First-principles data

formula; symmetry; method; result
tetragonal Zn4Sb2Te3; P-4m2; MPB, on r2SCAN+rVV10 with the gap of HSE06; minimum pitch between two waveguides at 1550 nm 1189 nm
Ca3SnS4; Pm-3m; r2SCAN meta-GGA; formation energy from the elements -1.95 eV per atom
monoclinic Hg3As4O8; P2_1/c; r2SCAN+rVV10; "shear modulus 17 GPa; Young's modulus E 44 GPa"
tetragonal CaYAlO4; I4mm; r2SCAN meta-GGA; "ε∞ 3.82; lowest zone-center optical phonon frequency 128 cm^-1; highest Γ-point phonon frequency including LO–TO splitting 867 cm^-1; frequency of the softest polar mode 128 cm^-1; birefringence in the static limit 1.31"